rev-vdW-DF2 gives CH3OH* → CH2OH* + H* on Ru(10-15) precovered with 0.6 cymene nm⁻² (1.69 nm² cell, cymene: p-cymene) (remark: this method missed its lab check on clean surfaces' barriers; the search may have missed a lower arrangement of the layer; the clean surface's cell may differ in width) a ΔΔE_TS (covered − clean, each vs. gas phase) of 0.04 eV.
r²SCAN+rVV10//rev-vdW-DF2 predicts that the reaction SiH3CH3* → SiH2CH3* + H* on Si-terminated IrSi(011) (axes b < a < c) precovered with 2.5 CH2CHCH2 per nm² (1.57 nm² cell) (remark: the same calculation in rev-vdW-DF2 missed its lab check on clean surfaces' barriers; the clean surface's value is doubtful) has a ΔΔE_TS (covered − clean, each vs. gas phase) of 0.32 eV.
r²SCAN+rVV10//rev-vdW-DF2 gives the elementary step NH3* + Cl* ⟶ NH2* + HCl* on Cl-precovered Mo(321) at 7.2 Cl per nm² (surface cell area 1.11 nm²) (remark: the same calculation in rev-vdW-DF2 missed its lab check on clean surfaces' barriers; the barrier may be too high, as the path starts above the reactants' lowest state; the layer rearranges into a higher form than its reference, and a lower one may exist; it binds differently on the clean surface) a ΔΔE_TS (covered − clean, each vs. gas phase) of 0.48 eV.
RPBE//rev-vdW-DF2 gives the elementary step CH3OH* + F* ⟶ CH3O* + HF* on F-precovered Rh(111) at 9.9 F per nm² (surface cell area 1.01 nm²) (remark: it binds differently on the clean surface) a ΔΔE_TS (covered − clean, each vs. gas phase) of 0.82 eV.
rev-vdW-DF2 gives SiHCl3* → SiCl3* + H* over RuSi(110) in the CsCl structure type, Ru/Si-terminated, carrying 3.1 PF3/nm² (surface cell area 0.97 nm²) (remark: this method missed its lab check on clean surfaces' barriers; the clean surface's value is doubtful) a ΔΔE_TS (covered − clean, each vs. gas phase) of 0.21 eV.
optB88-vdW//rev-vdW-DF2 gives the reaction Ni(CH2CHCH2)(Cp)* → Ni(CH2CHCH2)* + (Cp)* on Si-terminated NiSi2(111) precovered with 7.8 Cl per nm² (surface cell area 1.15 nm²) (remark: the same calculation in rev-vdW-DF2 missed its lab check on clean surfaces' barriers; the surface itself rearranges; the layer rearranges into a higher form than its reference, and a lower one may exist; DFT didn't follow the whole path; it binds differently on the clean surface; the clean surface's value is doubtful) a ΔΔE_TS (covered − clean, each vs. gas phase) of 3.23 eV.
r²SCAN+rVV10//rev-vdW-DF2 gives the reaction Co(acac)2* → Co(CH3C(O)CHC(CH2)O)(acac)* + H* on Si-terminated CoSi2(111) precovered with 2.7 acac per nm² (1.49 nm² cell, acac: acetylacetonate) (remark: the same calculation in rev-vdW-DF2 missed its lab check on clean surfaces' barriers; the barrier may be far too high, as the path may not begin at the reactant's lowest pose; the surface itself rearranges; the layer rearranges into a higher form than its reference, and a lower one may exist; the search may have missed a lower arrangement of the layer; may be bound too weakly, as this method favours another spin; it binds differently on the clean surface) a ΔΔE_TS (covered − clean, each vs. gas phase) of 2.71 eV.
optB88-vdW//rev-vdW-DF2 gives the reaction Ir(CH2CHCHCH2)(Cp)* + O* → Ir(CH2CHCCH2)(Cp)* + OH* on Ir(111) precovered with 7.4 O per nm² (1.61 nm² cell) (remark: the same calculation in rev-vdW-DF2 missed its lab check on clean surfaces' barriers; the barrier may be too high, as the path starts above the reactants' lowest state; a lower path, on which other bonds change too, may exist; the clean surface's cell may differ in width; the clean surface's value is doubtful) a ΔΔE_TS (covered − clean, each vs. gas phase) of 1.68 eV.